r²SCAN run on platinum at the Σ5 (210)[001] symmetric tilt grain boundary in bcc molybdenum, one solute atom per 0.89 nm² (remark: this method missed its lab check) finished: energy change on moving the solute from a substitutional site in bulk Mo to the most stable segregation site = -1.20 eV
r2SCAN+rVV10 run on Nb at the coincidence interface of Mo(110) with two sheets of graphene, one solute atom per 1.12 nm², matched at 16:22 surface cells, rotated by 6.2°, graphene strained by -0.1% and -2.6% (remark: not checked against measurements; an idealized interface, with no sites tried inside the graphene) finished: energy change on moving the solute from a substitutional site in bulk Mo to the most stable segregation site = -0.59 eV
r²SCAN run on Cu at the coincidence interface of Mo(110) with N-terminated WC-type TaN(0001), substituting on the most compressed Mo site, one solute atom per 1.05 nm², matched at 15:14 surface cells, rotated by 0.4°, TaN strained by 1.4% and -0.7% (remark: not checked against measurements; an idealized interface, with no sites tried inside the TaN) finished: segregation energy from substitutional solution in bulk molybdenum (negative when the solute is bound) = 0.43 eV
r²SCAN run on Au at the coincidence interface of Mo(110) with Ru(0001), substituting on the most open Mo site, one solute atom per 1.05 nm², matched at 15:16 surface cells, rotated by 24.7°, Ru strained by 3% and 0.9% (remark: not checked against measurements; an idealized interface, with no sites tried inside the Ru) finished: segregation energy from substitutional solution in bulk molybdenum (negative when the solute is bound) = -0.64 eV
RPBE run on Ta at the coincidence interface of Mo(110) with Ti(0001), one solute atom per 1.05 nm², matched at 15:14 surface cells, rotated by 0.4°, Ti strained by 1.4% and -0.6% (remark: not checked against measurements; an idealized interface, with no sites tried inside the Ti; the partner has distorted) finished: energy change on moving the solute from a substitutional site in bulk Mo to the most stable segregation site = 0.11 eV
r²SCAN run on germanium segregated at the Mo(110)∥Si-terminated 3C-SiC(111) coincidence interface, substituting on the most compressed Mo site, one solute atom per 0.84 nm², matched at 6:5 surface cells, rotated by 19.5°, SiC strained by 2.3% and 0.2% (remark: not checked against measurements; an idealized interface, with no sites tried inside the SiC) finished: segregation energy from substitutional solution in bulk molybdenum (negative when the solute is bound) = -0.10 eV